Computed values

When S substituting for O (6-fold site) in Ca2Ga2O5 [Ima2] (1 in 20) is calculated with DFT-LDA (remark: doubtful: it includes the strain energy of another functional's geometry), the energy of substitution is 4.44 eV. We ran SOGGA on the point defect Eu<sub>Sr</sub> in Ag<sub>3</sub>AlSn<sub>4</sub>Sr<sub>2</sub> [C222] (1 out of 6) and found that its electronic DOS in a window of about ±0.4 eV centered on the Fermi energy is 0.490 states/eV per atom, its spin polarisation near the Fermi level is 46.30 %, its net spin magnetization integrated over the cell is 6.867 μB and its largest local spin magnetic moment μ<sub>spin</sub> is 6.573 μB. We ran BEEF-vdW on the point defect Mo<sub>Sn</sub> in fluorite-type PtSn<sub>2</sub> (1 out of 16) and found that its electronic DOS in a window of about ±0.4 eV centered on the Fermi energy is 0.423 states/eV per atom, its spin polarisation near the Fermi level is 8.12 %, its net spin magnetization integrated over the cell is 1.43 μB and its largest local spin magnetic moment μ<sub>spin</sub> is 1.167 μB. We ran HSE06 hybrid DFT on the point defect V<sub>Pt</sub><sup>0</sup> (14-fold site) in Ge<sub>4</sub>Ni<sub>4</sub>Pt<sub>3</sub> [P3m1] (supercell size: 33 atoms) and found that its electronic DOS in a window of about ±0.4 eV centered on the Fermi energy is 0.318 states/eV per atom.